Computed values

Si(100)-(2×1), with one Cl on each dimer atom, etch step (*Si)2(*SiCl)SiCl → the surface without it + SiCl2(g) (SiCl2 leaving, with its neighbour's Cl; biaxially strained by -2%), 1.14 nm² cell by r2SCAN+rVV10 (remark: its k-points omit Γ, so the gap may be too wide) → pre-reaction highest occupied energy level of the slab with respect to vacuum -6.03 eV, position of the slab's lowest empty level prior to reaction, with the vacuum level set to zero -4.59 eV
a-SiO₂ (4.1 OH/nm²), etch step (*O)Si(OH)3 + HCOOH(g) → *OH + Si(OCHO)(OH)3(g) (HCOOH breaking the last Si-O back bond; once the site has reacted with 2 H2O), reacting Si initially has O nearest neighbors at 1.61, 1.61, 1.63 and 1.65 Å and loses its bond to the one at 1.63 Å, 1.45 nm² cell by r2SCAN+rVV10 (remark: one patch of a glass that a learned potential made; one site of one small amorphous model; the surface is metastable, as it has a lower form) → highest occupied orbital energy ε_HOMO of the slab relative to E_vac (post-step, any volatile product removed) -7.99 eV, position of the slab's lowest empty electronic level after the step and loss of any gaseous product (vacuum level set to zero) -1.53 eV, post-reaction outward dipole of the simulation cell minus that of the pre-reaction surface (any gas-phase product excluded) 0.16 e Å